DFT results

- Mn2IrSi (space group F-43m, cubic): r2SCAN meta-GGA Mn-3d N(EF) per eV per Mn atom 0.62, Ir-5d N(EF) per eV per Ir atom 0.58, Si-3p N(EF) per eV per Si atom 0.35
- Mg4In (space group I4/m, tetragonal): r2SCAN meta-GGA In-5s N(EF) per eV per In atom 0.067, In-5p N(EF) per eV per In atom 0.50
- BaIr4Sn6 (space group I-42m, tetragonal): r2SCAN meta-GGA Ba-5d N(EF) per eV per Ba atom 0.16, Ir-5d N(EF) per eV per Ir atom 0.20, Sn-5s N(EF) per eV per Sn atom 0.018, Sn-5p N(EF) per eV per Sn atom 0.18
- Mg2Ni2Ge (space group Immm, orthorhombic): r2SCAN meta-GGA Ni-3d N(EF) per eV per Ni atom 0.38, Ge-4s N(EF) per eV per Ge atom 0.039, Ge-4p N(EF) per eV per Ge atom 0.43
- Lu3Ge4 (space group Cmcm, orthorhombic): r2SCAN meta-GGA Lu-5d N(EF) per eV per Lu atom 0.35, Lu-4f N(EF) per eV per Lu atom 0.002, Ge-4s N(EF) per eV per Ge atom 0.018, Ge-4p N(EF) per eV per Ge atom 0.14
- La2In3Sn3 (space group Pmmm, orthorhombic): r2SCAN meta-GGA La-5d N(EF) per eV per La atom 0.43, La-4f N(EF) per eV per La atom 0.14, In-5s N(EF) per eV per In atom 0.10, In-5p N(EF) per eV per In atom 0.31, Sn-5s N(EF) per eV per Sn atom 0.058, Sn-5p N(EF) per eV per Sn atom 0.35
- Zn3GaAl3 (space group P63/m, hexagonal): r2SCAN meta-GGA Zn-3d N(EF) per eV per Zn atom 0.013, Ga-4s N(EF) per eV per Ga atom 0.10, Ga-4p N(EF) per eV per Ga atom 0.24, Al-3p N(EF) per eV per Al atom 0.27
- Ca4Te3 (space group R-3m, rhombohedral): r²SCAN+rVV10 Ca-3d N(EF) per eV per Ca atom 0.17, Te-5s N(EF) per eV per Te atom 0.001, Te-5p N(EF) per eV per Te atom 0.007